Formula	Space group	Method	Theoretical band gap [eV]
monoclinic barium bismuthate	C2/m, #12	hybrid DFT (HSE06)	0.7
V2Rh3Ge	Cmmm	DFT (r2SCAN)	0.0
C26H20B2Br2N4O4	P-1, #2	hybrid DFT (HSE06)	1.9
vanadium molybdenum silicide (V2MoSi)	Ama2, #40	DFT (r2SCAN)	0.0